compound & symmetry & functional & magnetic moment [μB per atom] \\
\hline
Cu2 Ni1 Zn5 & P4/mmm & r2SCAN+rVV10 & 0.00 \\